Relaxed structures from a DFT study of these cases:
- interstitial H in Al3Zr (I4/mmm)
- interstitial H next to a vacancy of Zr in Al3Zr (I4/mmm)
- off-center H on Al's site in Al3Zr (I4/mmm)

They can include metastable forms and reference structures, such as a clean host or a free molecule. Learned potentials proposed many of the starting structures, and made any amorphous part.

A periodic cell (Al150HZr50), relaxed in r2SCAN:
201
Lattice="10.0055 -10.0055 -8.6106 10.0055 10.0055 8.6106 -10.0055 -10.0055 8.6106" pbc="T T T"
Al 8.004 -8.003 -6.447
Al 6.004 -12.007 -4.307
Al 8.004 -10.006 -4.307
Al 6.005 -8.005 -4.306
Al 10.004 -8.005 -4.306
Al 8.004 -6.003 -4.306
Al 12.003 -6.006 -4.305
Al 6.004 -10.006 -2.162
Al 6.005 -6.005 -2.161
Al 10.004 -6.005 -2.161
Zr 4.003 -12.007 -2.049
Zr 4.004 -8.006 -2.046
Zr 8.004 -8.005 -2.049
Zr 4.005 -4.004 -2.045
Zr 8.004 -4.003 -2.046
Zr 12.004 -4.004 -2.045
Al 0.001 -18.009 0
Al 2.003 -16.006 0
Al 0.002 -14.006 0
Al 4.004 -14.006 0
Al 2.004 -12.007 0
Al 6.006 -12.007 -0.005
Al 0.002 -10.007 0
Al 4.004 -10.007 0
Al 8.004 -10.008 -0.005
Al 2.003 -8.007 0
Al 6.005 -8.006 0
Al 10.004 -8.006 0
Al 0.001 -6.004 0
Al 4.005 -6.005 0
Al 8.004 -6.006 0
Al 12.004 -6.005 0
Al 2.002 -4.003 0
Al 6.005 -4.004 0
Al 10.004 -4.004 0
Al 14.006 -4.003 0
Al 0.005 -2.001 0.003
Al 4.005 -2.001 0.001
Al 8.004 -2.001 0
Al 12.004 -2.001 0.001
Al 16.004 -2.001 0.003
Al 2.002 0.001 0
Al 6.005 0.002 0
Al 10.004 0.002 0
Al 14.006 0.001 0
Al 18.01 0.005 0.003
Zr 0.001 -16.008 2.045
Zr 0.002 -12.007 2.046
Zr 0.001 -8.005 2.045
Zr 4.002 -8.004 2.046
Zr 0 -4.002 2.045
Zr 4.003 -4.003 2.045
Zr 8.004 -4.004 2.046
Zr 12.006 -4.003 2.045
Zr 0 0 2.045
Zr 4.003 0.001 2.045
Zr 8.004 0.002 2.046
Zr 12.006 0.001 2.045
Zr 16.009 0 2.045
Zr 4.011 -12.007 2.051
Zr 8.004 -8.013 2.051
Al -2.001 -14.006 2.162
Al 2.002 -14.007 2.16
Al -2.001 -10.007 2.162
Al 2.002 -10.006 2.16
Al 5.999 -10.001 2.156
Al -2.001 -6.005 2.164
Al 2.001 -6.003 2.163
Al 6.004 -6.005 2.16
Al 10.004 -6.005 2.16
Al -2.001 -2.001 2.161
Al 2.002 -2.001 2.164
Al 6.004 -2.001 2.162
Al 10.004 -2.001 2.162
Al 14.006 -2.001 2.164
Al 2.001 2.001 2.163
Al 6.004 2.002 2.16
Al 10.004 2.002 2.16
Al 14.008 2.001 2.163
Al -4.003 -14.008 4.305
Al 0 -14.008 4.305
Al 3.992 -14.021 4.306
Al -2.001 -12.007 4.305
Al 2.005 -12.007 4.309
Al 5.943 -12.007 4.331
Al -4.003 -10.005 4.305
Al 0 -10.005 4.305
Al 3.992 -9.992 4.306
Al 8.004 -9.945 4.331
Al -2.001 -8.004 4.305
Al 1.997 -8.001 4.305
Al 5.99 -7.994 4.306
Al 10.019 -7.994 4.306
Al -4.001 -6.002 4.304
Al -0.001 -6.002 4.304
Al 3.999 -5.999 4.305
Al 8.004 -6.007 4.309
Al 12.009 -5.999 4.305
Al -2.001 -4.001 4.304
Al 2 -4.001 4.304
Al 6.003 -4.003 4.305
Al 10.006 -4.003 4.305
Al 14.008 -4.001 4.304
Al -0.001 -2.001 4.304
Al 4.002 -2.001 4.305
Al 8.004 -2.001 4.305
Al 12.007 -2.001 4.305
Al 2 -0.001 4.304
Al 6.003 0 4.305
Al 10.006 0 4.305
Al 14.008 -0.001 4.304
Al 3.999 1.997 4.305
Al 8.004 2.005 4.309
Al 12.009 1.997 4.305
Al 5.99 3.992 4.306
Al 10.019 3.992 4.306
Al 14.012 3.999 4.305
Al -4.001 -12.007 6.45
Al -0.001 -12.007 6.45
Al -4.001 -8.003 6.45
Al -0.001 -8.003 6.45
Al -4.001 -4.001 6.448
Al -0.001 -4.001 6.448
Al 4.001 -4.001 6.45
Al 8.004 -4.001 6.45
Al 12.008 -4.001 6.45
Al -0.001 -0.001 6.448
Al 4.001 -0.001 6.45
Al 8.004 -0.001 6.45
Al 12.008 -0.001 6.45
Al 3.992 -12.007 6.473
Al 3.999 -8.001 6.454
Al 8.004 -7.994 6.473
Al 3.999 3.999 6.454
Al 8.004 3.992 6.473
Al 12.01 3.999 6.454
Zr -6 -10.003 6.566
Zr -2.001 -10.005 6.565
Zr 1.998 -10.003 6.566
Zr 6.002 -10.004 6.558
Zr -6.002 -6.002 6.565
Zr -2.001 -6.003 6.562
Zr 2 -6.002 6.565
Zr 6.001 -6 6.566
Zr 10.008 -6 6.566
Zr -2.001 -2.001 6.554
Zr 2.001 -2.001 6.562
Zr 6.003 -2.001 6.565
Zr 10.006 -2.001 6.565
Zr 2 2 6.565
Zr 6.001 1.998 6.566
Zr 10.008 1.998 6.566
Zr 6.002 6.002 6.558
Zr 10.007 6.002 6.558
Al -6.001 -8.003 8.611
Al -2.001 -8.002 8.611
Al 1.999 -8.003 8.611
Al 6.002 -8.003 8.611
Al -4.001 -6.001 8.61
Al -0.002 -6.001 8.61
Al 4.001 -6.001 8.611
Al 8.004 -6 8.612
Al -2.001 -4 8.605
Al 1.999 -4.001 8.61
Al 6.002 -4.001 8.611
Al -0.002 -2.001 8.605
Al 4 -2.001 8.611
Al 8.004 -2.001 8.611
Al 1.999 -0.002 8.61
Al 6.002 -0.001 8.611
Al 4.001 1.999 8.611
Al 8.004 1.998 8.612
Al 6.002 4.001 8.611
Al 8.004 5.999 8.614
Zr -6.004 -6.004 10.656
Zr -2.001 -5.995 10.662
Zr 2.002 -6.004 10.656
Zr 6.003 -6.003 10.656
Zr -2.001 -2.001 10.672
Zr 1.993 -2.001 10.662
Zr 6.001 -2.001 10.657
Zr 2.002 2.002 10.656
Zr 6.003 2 10.656
Zr 6.003 6.003 10.655
Al -4.007 -4.007 10.767
Al 0.005 -4.007 10.767
Al 4.001 -4.001 10.771
Al 0.005 0.005 10.767
Al 4.001 -0.001 10.771
Al 4.003 4.003 10.774
H -2.001 -2.001 12.62
Al -2.001 -4.062 12.942
Al 2.011 -4.015 12.917
Al 0.06 -2.001 12.942
Al 3.998 -2.001 12.92
Al 2.011 0.013 12.917
Al 4.006 2.004 12.916
Al -2.001 -2.001 15.139
Al 2.012 -2.001 15.083
Al 2.004 2.004 15.064
Zr 0.001 0.001 15.169

A periodic cell (Al150HZr49), relaxed in r2SCAN:
200
Lattice="10.0055 -10.0055 -8.6106 10.0055 10.0055 8.6106 -10.0055 -10.0055 8.6106" pbc="T T T"
Al 8.004 -8.002 -6.45
Al 6 -12.007 -4.313
Al 8.004 -10.002 -4.313
Al 6.005 -8.005 -4.306
Al 10.003 -8.005 -4.306
Al 8.004 -6.005 -4.302
Al 12.004 -6.004 -4.303
Al 6.014 -10.016 -2.151
Al 6.006 -6.006 -2.159
Al 10.003 -6.006 -2.159
Zr 4 -12.007 -2.054
Zr 8.004 -8.002 -2.054
Zr 4.013 -8.015 -2.035
Zr 4.008 -4.007 -2.041
Zr 8.004 -4.002 -2.045
Zr 12.001 -4.007 -2.041
Al 2.008 -16.002 0.003
Al 0.005 -14.006 0
Al 4.021 -13.992 0.006
Al 2.007 -12.007 -0.004
Al 6.056 -12.007 0.027
Al 8.004 -10.058 0.027
Al 0.005 -10.007 0
Al 4.021 -10.021 0.006
Al 2.008 -8.011 0.003
Al 6.019 -8.023 0.006
Al 9.989 -8.023 0.006
Al 4.009 -6.011 0.003
Al 8.004 -6.009 -0.004
Al 12 -6.011 0.003
Al 2.004 -4.003 -0.004
Al 6.005 -4.007 0
Al 10.004 -4.007 0
Al 14.005 -4.003 -0.004
Al 0.004 -2.001 -0.004
Al 4.005 -2.001 0
Al 8.004 -2.001 0.001
Al 12.004 -2.001 0
Al 16.004 -2.001 -0.004
Zr 0 -16.007 2.043
Zr 0.007 -12.007 2.044
Zr 0 -8.006 2.043
Zr 4.012 -8.014 2.044
Zr 0.001 -4.004 2.036
Zr 4.004 -4.003 2.043
Zr 8.004 -4.009 2.044
Zr 12.005 -4.003 2.043
Zr 0.001 0.001 2.036
Zr 4.004 0 2.043
Zr 8.004 0.007 2.044
Zr 12.005 0 2.043
Zr 16.007 0.001 2.036
Zr 4.015 -12.007 2.051
Al 6.09 -10.092 2.125
Zr 8.004 -8.017 2.051
Al -2.001 -14.005 2.164
Al 2.01 -14.007 2.164
Al -2.001 -10.008 2.164
Al 2.01 -10.006 2.164
Al -2.001 -6.006 2.161
Al 2.007 -6.009 2.163
Al 6.004 -6.012 2.164
Al 10.005 -6.012 2.164
Al -2.001 -2.001 2.152
Al 2.004 -2.001 2.161
Al 6.006 -2.001 2.164
Al 10.003 -2.001 2.164
Al 14.005 -2.001 2.161
Al 2.007 2.007 2.163
Al 6.004 2.01 2.164
Al 10.005 2.01 2.164
Al 14.002 2.007 2.163
Al -4.004 -14.009 4.306
Al 0.002 -14.009 4.306
Al 4.004 -14.023 4.296
Al -2.001 -12.007 4.306
Al 2.013 -12.007 4.311
Al 5.984 -12.007 4.299
Al -4.004 -10.004 4.306
Al 0.002 -10.004 4.306
Al 4.004 -9.99 4.296
Al 8.004 -9.986 4.299
Al -2.001 -8.002 4.308
Al 1.998 -8.004 4.307
Al 5.988 -8.007 4.296
Al 10.021 -8.007 4.296
Al -4 -6.002 4.304
Al -0.002 -6.002 4.304
Al 4.001 -6.001 4.307
Al 8.004 -6.016 4.311
Al 12.007 -6.001 4.307
Al -2.001 -4.006 4.298
Al 2 -4 4.304
Al 6.002 -4.004 4.306
Al 10.007 -4.004 4.306
Al 14.009 -4 4.304
Al 0.003 -2.001 4.298
Al 4 -2.001 4.308
Al 8.004 -2.001 4.306
Al 12.009 -2.001 4.308
Al 2 -0.002 4.304
Al 6.002 0.002 4.306
Al 10.007 0.002 4.306
Al 14.009 -0.002 4.304
Al 4.001 1.998 4.307
Al 8.004 2.013 4.311
Al 12.007 1.998 4.307
Al 5.988 4.004 4.296
Al 10.021 4.004 4.296
Al 14.01 4.001 4.307
Al -4.002 -12.007 6.449
Al 0 -12.007 6.449
Al 3.995 -12.007 6.437
Al 8.004 -7.998 6.437
Al 8.004 -4.002 6.449
Al 8.004 0 6.449
Al 8.004 3.995 6.437
Zr 6.005 -10.008 6.547
Al -3.999 -8.001 6.452
Al -0.003 -8.001 6.452
Al 3.998 -8 6.457
Al -3.991 -3.991 6.46
Al -0.011 -3.991 6.46
Al 3.999 -3.999 6.452
Al 12.01 -3.999 6.452
Zr -2.001 -2.001 6.544
Al -0.011 -0.011 6.46
Al 3.999 -0.003 6.452
Al 12.01 -0.003 6.452
Al 3.998 3.998 6.457
Al 12.011 3.998 6.457
Zr 6.005 6.005 6.547
Zr 10.003 6.005 6.547
Zr -5.998 -10.001 6.57
Zr -2.001 -10.006 6.566
Zr 1.996 -10.001 6.57
Zr -5.992 -5.992 6.576
Zr -2.001 -6.006 6.556
Zr 1.99 -5.992 6.576
Zr 5.999 -5.998 6.57
Zr 10.01 -5.998 6.57
Zr 2.003 -2.001 6.556
Zr 6.003 -2.001 6.566
Zr 10.005 -2.001 6.566
Zr 1.99 1.99 6.576
Zr 5.999 1.996 6.57
Zr 10.01 1.996 6.57
Al -8.002 -10.005 8.607
Al -4 -10.001 8.61
Al -0.002 -10.001 8.61
Al 4 -10.005 8.607
Al 8.004 -10.001 8.606
Al -5.996 -7.997 8.614
Al -2.001 -7.999 8.607
Al 1.994 -7.997 8.614
Al 6.003 -8.002 8.607
Al 10.006 -8.002 8.607
Al -3.986 -5.984 8.617
Al -0.016 -5.984 8.617
Al 3.995 -5.996 8.614
Al 8.004 -6.001 8.611
Al 1.982 -3.986 8.617
Al 5.999 -4 8.61
Al -2.001 -3.949 8.638
Al -0.053 -2.001 8.638
Al 3.996 -2.001 8.607
Al 8.004 -2.001 8.611
Al 1.982 -0.016 8.617
Al 5.999 -0.002 8.61
Al 3.995 1.994 8.614
Al 8.004 1.999 8.611
Al 6.003 4 8.607
Al 10.006 4 8.607
Al 8.004 5.999 8.606
Zr 6.002 6.002 10.647
Zr -5.993 -5.993 10.654
Zr -2.001 -5.99 10.661
Zr 1.991 -5.993 10.654
Zr 6.003 -6.001 10.654
Al -3.916 -3.916 10.736
Al -0.087 -3.916 10.736
Zr 1.988 -2.001 10.661
Zr 5.996 -2.001 10.654
Al -0.087 -0.087 10.736
Zr 1.991 1.991 10.654
Zr 6.003 1.999 10.654
Al 3.993 -4.002 10.775
Al 3.993 0 10.775
Al 3.996 3.996 10.774
H -2.001 -2.001 12.45
Al -2.001 -4.021 12.909
Al 1.999 -4.018 12.906
Al 0.019 -2.001 12.909
Al 3.99 -2.001 12.921
Al 1.999 0.016 12.906
Al 4.005 2.002 12.918
Al 2.008 -2.001 15.047
Al -2.001 -2.001 15.109
Al 2.005 2.005 15.068
Zr -0.002 -0.002 15.158

A periodic cell (Al149HZr50), relaxed in r2SCAN:
200
Lattice="10.0055 -10.0055 -8.6106 10.0055 10.0055 8.6106 -10.0055 -10.0055 8.6106" pbc="T T T"
Al 8.004 -11.984 -6.497
Al 8.004 -8.028 -6.491
Al 12.001 -8.006 -6.458
Al 6.008 -12.001 -4.314
Al 8.004 -10.007 -4.328
Al 6.007 -8.011 -4.314
Al 10.002 -8.011 -4.314
Al 8.004 -6.01 -4.312
Al 12.006 -6.005 -4.307
Al 6.005 -10.005 -2.169
Al 6.003 -6.002 -2.171
Al 10.005 -6.002 -2.171
Zr 4.001 -12.009 -2.043
Zr 4.001 -8.002 -2.043
Zr 8.004 -8.003 -2.041
Zr 4 -3.999 -2.044
Zr 8.004 -3.998 -2.042
Zr 12.009 -3.999 -2.044
Zr 16.013 -3.994 -2.039
Al 1.989 -16.029 0.002
Al 0.004 -14.005 0.003
Al 3.994 -14.013 -0.001
Al 2 -12.004 0.001
Al 6.001 -12.01 -0.004
Al 0 -10.005 0.001
Al 4.001 -10.006 -0.002
Al 8.004 -10.005 -0.005
Al 2 -8.005 0.001
Al 6.001 -8.001 -0.003
Al 10.008 -8.001 -0.003
Al 0.002 -6.003 0.002
Al 3.996 -5.999 -0.001
Al 8.004 -6 -0.002
Al 12.013 -5.999 -0.001
Al 1.992 -3.988 0.003
Al 6.001 -3.999 0
Al 10.008 -3.999 0
Al 14.016 -3.988 0.003
Al -0.018 -1.98 0.016
Al 3.995 -1.998 0.001
Al 8.004 -2 0.001
Al 12.014 -1.998 0.001
Al 16.026 -1.98 0.016
Al 6.001 0 0.001
Al 10.008 0 0.001
Zr -0.006 -16.007 2.044
Zr 0.002 -12.004 2.047
Zr 4.003 -12.009 2.042
Zr 0.002 -8.006 2.047
Zr 4.003 -8.003 2.043
Zr 8.004 -8.001 2.034
Zr -0.004 -4.006 2.046
Zr 4.003 -4.001 2.045
Zr 8.004 -4.002 2.044
Zr 12.005 -4.001 2.045
Zr 3.998 0 2.043
Zr 8.004 0 2.045
Zr 12.011 0 2.043
Zr 0.013 -0.001 2.057
Zr 15.996 -0.001 2.057
Al -2.001 -14.003 2.164
Al 1.999 -14.01 2.159
Al -2.001 -10.005 2.164
Al 2.004 -10.005 2.166
Al 6.004 -10.006 2.152
Al -2.001 -6.008 2.164
Al 2.001 -6.002 2.159
Al 6.003 -6.003 2.162
Al 10.006 -6.003 2.162
Al 1.997 -2.001 2.158
Al 6.002 -2 2.162
Al 10.007 -2 2.162
Al 14.011 -2.001 2.158
Al 6.001 2 2.162
Al 10.007 2 2.162
Al 14.014 2 2.153
Al -4.002 -14.008 4.305
Al -0.001 -14.008 4.305
Al 4.004 -14.007 4.308
Al -2.001 -12.005 4.307
Al 2.005 -12.005 4.308
Al 6.008 -12.004 4.301
Al -4.004 -10.005 4.308
Al 0.002 -10.005 4.308
Al 4.015 -10.008 4.312
Al 8.004 -9.999 4.266
Al -2.001 -8.005 4.307
Al 2.007 -8.006 4.309
Al 6 -8.009 4.304
Al 10.008 -8.009 4.304
Al -4.003 -6.004 4.305
Al 0.001 -6.004 4.305
Al 4.004 -6.005 4.309
Al 8.004 -6 4.305
Al 12.005 -6.005 4.309
Al -2.001 -3.997 4.299
Al 2.001 -4.001 4.305
Al 6.002 -4.002 4.309
Al 10.007 -4.002 4.309
Al 14.008 -4.001 4.305
Al -0.004 -1.995 4.297
Al 4.002 -2 4.306
Al 8.004 -2 4.307
Al 12.007 -2 4.306
Al 1.998 0 4.299
Al 6.004 0 4.306
Al 10.005 0 4.306
Al 14.01 0 4.299
Al 4 2 4.305
Al 8.004 2.001 4.307
Al 12.008 2 4.305
Al 6.001 4.002 4.308
Al 10.008 4.002 4.308
Al 14.009 4.001 4.304
Al -4.005 -12.004 6.45
Al 0.003 -12.004 6.45
Al -4.006 -8.007 6.45
Al 0.004 -8.007 6.45
Al 8.004 -7.985 6.414
Al -4.003 -4.004 6.44
Al 0 -4.004 6.44
Al -0.001 0 6.442
Al 4.001 0.001 6.444
Al 12.008 0.001 6.444
Al 4.013 -11.999 6.452
Al 4.017 -8.012 6.461
Al 11.992 -8.012 6.461
Al 4.005 -4.005 6.452
Al 8.004 -3.998 6.452
Al 12.004 -4.005 6.452
Al 8.004 0.001 6.451
Al 4.004 4.005 6.452
Al 8.004 4.004 6.453
Al 12.005 4.005 6.452
Zr -6.011 -10.005 6.571
Zr -2.001 -10.006 6.568
Zr 2.009 -10.005 6.571
Zr 6.051 -10.017 6.564
Zr 9.958 -10.017 6.564
Zr -6.007 -6.007 6.567
Zr -2.001 -6.007 6.568
Zr 2.004 -6.007 6.567
Zr 6.008 -6.004 6.571
Zr 10.001 -6.004 6.571
Zr -2.001 -2.003 6.57
Zr 2.002 -2.003 6.568
Zr 6.003 -1.999 6.567
Zr 10.006 -1.999 6.567
Zr 2.002 2.003 6.567
Zr 6.003 2.002 6.567
Zr 10.006 2.002 6.567
Zr 10.001 6.012 6.572
H 8.004 -10.376 7.259
Al -8.04 -10.002 8.609
Al 4.038 -10.002 8.609
Al -6.008 -8.007 8.612
Al -2.001 -8.006 8.611
Al 2.006 -8.007 8.612
Al 6.049 -8.036 8.617
Al 9.96 -8.036 8.617
Al -4.006 -6.007 8.61
Al 0.003 -6.007 8.61
Al 4.015 -6.024 8.613
Al 8.004 -5.982 8.614
Al -2.001 -4.006 8.607
Al 2.009 -4.007 8.609
Al 6 -4 8.613
Al 0.003 -2.004 8.606
Al 4.003 -1.999 8.612
Al 8.004 -2.001 8.613
Al 2.002 0 8.609
Al 6.003 0.001 8.612
Al 4.003 2 8.611
Al 8.004 2.003 8.614
Al 6.001 4.002 8.613
Al 8.004 5.994 8.617
Zr -2.001 -2.007 10.641
Zr -6.004 -6.005 10.655
Zr -2.001 -6.005 10.653
Zr 2.002 -6.005 10.655
Zr 6.009 -6.002 10.654
Zr 2.001 -2.003 10.653
Zr 6.002 -1.998 10.658
Zr 2 2.002 10.654
Zr 6.001 1.999 10.658
Zr 6.007 6 10.657
Al -4.004 -4.005 10.768
Al 0.002 -4.005 10.768
Al 4.004 -4.005 10.77
Al -0.001 -0.001 10.763
Al 3.999 0 10.776
Al 4.003 4.004 10.77
Al -2.001 -4.013 12.902
Al 1.999 -4.001 12.919
Al -0.005 -1.998 12.912
Al 3.998 -2 12.919
Al 1.989 -0.003 12.923
Al 3.996 1.999 12.92
Al -2.001 -2.028 14.995
Al 1.99 -1.993 15.063

A periodic cell (Al149HZr50), relaxed in r2SCAN:
200
Lattice="10.0055 -10.0055 -8.6106 10.0055 10.0055 8.6106 -10.0055 -10.0055 8.6106" pbc="T T T"
Zr 9.99 -9.994 -6.617
Al 7.995 -11.989 -6.474
Al 7.984 -8.009 -6.429
Al 6.002 -12 -4.313
Al 8.003 -10.01 -4.323
Al 5.997 -8.01 -4.309
Al 10.007 -8.014 -4.315
Al 8.002 -6.007 -4.31
Al 12.005 -6.006 -4.309
Al 6.004 -10.006 -2.164
Al 10.002 -10.005 -2.169
Al 6.004 -6.004 -2.168
Al 10.005 -6.004 -2.166
Zr 4.001 -12.008 -2.042
Zr 4.001 -8.003 -2.042
Zr 8.006 -8.005 -2.042
Zr 12.004 -8.005 -2.048
Zr 4.003 -4.001 -2.046
Zr 8.006 -4.002 -2.045
Zr 12.006 -4.001 -2.045
Al 0.005 -17.985 0
Al 2.008 -15.999 0
Al 4.003 -14.009 0
Al 2 -12.008 0
Al 6.003 -12.006 0
Al 0 -10.006 0
Al 4.001 -10.006 0
Al 8.004 -10.005 0
Al 2 -8.006 0
Al 6.003 -8.005 0
Al 10.006 -8.004 0
Al 0.002 -6.005 0
Al 3.999 -6.001 0
Al 8.005 -6.003 0
Al 12.013 -6.001 0
Al 1.998 -3.992 0
Al 6.004 -4.003 0
Al 10.008 -4.001 0
Al 14.018 -3.982 0
Al 4.007 -2.001 0
Al 8.006 -2.001 0
Al 12.008 -1.998 0
Al 16.065 -1.953 0
Al 2.031 -0.011 0
Al 6.008 -0.001 0
Al 10.007 0 0
Al 14.043 0 0
Zr -0.006 -16.017 2.039
Zr 0 -12.006 2.044
Zr 4.001 -12.008 2.042
Zr 0 -8.006 2.044
Zr 4.001 -8.003 2.042
Zr 8.006 -8.005 2.042
Zr 12.004 -8.005 2.048
Zr -0.005 -4 2.04
Zr 4.003 -4.001 2.046
Zr 8.006 -4.002 2.045
Zr 12.006 -4.001 2.045
Zr 4.011 -0.001 2.049
Zr 8.006 0 2.046
Zr 12.01 0 2.043
Zr 15.997 0.002 2.068
Al 1.997 1.99 2.148
Al 14.011 1.999 2.149
Al -2.003 -14.006 2.158
Al 1.999 -14.011 2.161
Al -2.002 -10.006 2.163
Al 2.002 -10.006 2.168
Al 6.004 -10.006 2.164
Al 10.002 -10.005 2.169
Al -2.002 -6.006 2.16
Al 1.999 -6.001 2.159
Al 6.004 -6.004 2.168
Al 10.005 -6.004 2.166
Al 1.995 -1.993 2.154
Al 6.006 -2.002 2.163
Al 10.007 -2 2.16
Al 14.013 -1.998 2.152
Al 6.006 2.001 2.162
Al 10.007 2 2.161
Al -4.003 -14.008 4.302
Al 0 -14.009 4.303
Al 4.003 -14.006 4.308
Al -2.001 -12.007 4.303
Al 2.002 -12.006 4.306
Al 6.002 -12 4.313
Al -3.999 -10.006 4.303
Al -0.001 -10.006 4.304
Al 4.003 -10.006 4.312
Al 8.003 -10.01 4.323
Al -2.001 -8.004 4.304
Al 2.001 -8.005 4.306
Al 5.997 -8.01 4.309
Al 10.007 -8.014 4.315
Al -4.001 -6.002 4.303
Al -0.001 -6.002 4.302
Al 4 -6.004 4.308
Al 8.002 -6.007 4.31
Al 12.005 -6.006 4.309
Al -2.003 -3.994 4.297
Al 1.998 -3.999 4.301
Al 6.003 -4.003 4.308
Al 10.005 -4.003 4.307
Al 14.008 -4.001 4.302
Al -0.006 -1.993 4.292
Al 4.002 -2.001 4.304
Al 8.005 -2.002 4.307
Al 12.007 -2.001 4.304
Al 2.005 0.004 4.296
Al 6.007 0 4.308
Al 10.004 0 4.307
Al 14.008 0 4.299
Al 4.004 2.001 4.304
Al 8.005 2.002 4.307
Al 12.007 2 4.305
Al 6.004 4.004 4.308
Al 10.005 4.003 4.308
Al 14.006 4.002 4.303
Al -3.999 -12.008 6.448
Al -3.999 -8.004 6.449
Al 0.001 -8.005 6.45
Al 7.984 -8.009 6.429
Al -4.001 -4.001 6.442
Al -0.002 -4.001 6.443
Al 12.005 -4.005 6.45
Al 4 0 6.447
Al 8.004 0 6.447
Al 12.008 0 6.442
Al 0.002 -12.005 6.45
Al 4.007 -12.003 6.459
Al 7.995 -11.989 6.474
Zr 5.992 -10.004 6.543
Al 4.005 -8.007 6.462
Al 4 -4.002 6.452
Al 8.003 -4.001 6.452
Al 4.002 4.004 6.453
Al 8.003 3.999 6.451
Al 12.004 4.005 6.452
Zr -5.994 -10.007 6.562
Zr -2 -10.006 6.565
Zr 2.004 -10.006 6.568
Zr 9.99 -9.994 6.617
Zr -6.003 -6.005 6.565
Zr -2 -6.004 6.566
Zr 1.999 -6.003 6.565
Zr 6 -5.999 6.57
Zr 9.999 -6.011 6.572
Zr -2 -2.001 6.569
Zr 1.997 -1.999 6.562
Zr 6.001 -1.999 6.565
Zr 10.006 -2.001 6.566
Zr 6.001 1.999 6.565
Zr 10.006 1.999 6.566
Zr 6.005 6.003 6.571
Zr 10 6.005 6.57
H 9.233 -9.647 8.611
Al -5.999 -8.007 8.611
Al -1.999 -8.005 8.611
Al 2.002 -8.007 8.611
Al 6.056 -8.048 8.611
Al -4.002 -6.004 8.611
Al 0.001 -6.004 8.611
Al 4.009 -6.022 8.611
Al 7.996 -5.986 8.611
Al -2.001 -4.003 8.611
Al 2.006 -4.004 8.611
Al 5.996 -3.998 8.611
Al 10.003 -4.002 8.611
Al 0.001 -2.001 8.611
Al 4 -1.996 8.611
Al 8.002 -2.002 8.611
Al 1.999 0 8.611
Al 6.001 0 8.611
Al 4.001 1.997 8.611
Al 8.003 2.002 8.611
Al 5.997 4 8.611
Al 8 5.98 8.611
Al 9.989 8 8.611
Zr -6.003 -6.005 10.657
Zr -2 -6.004 10.655
Zr 1.999 -6.003 10.656
Zr 6 -5.999 10.651
Zr -2 -2.001 10.653
Zr 1.997 -1.999 10.66
Zr 6.001 -1.999 10.656
Zr 6.001 1.999 10.656
Zr 6.005 6.003 10.651
Al -4.001 -4.001 10.78
Al -0.002 -4.001 10.778
Al 4 -4.002 10.769
Al 4 0 10.774
Al 4.002 4.004 10.769
Al -2.003 -3.994 12.924
Al 1.998 -3.999 12.92
Al -0.006 -1.993 12.929
Al 4.002 -2.001 12.917
Al 2.005 0.004 12.926
Al 4.004 2.001 12.917
Al 1.995 -1.993 15.067
Al 1.997 1.99 15.073
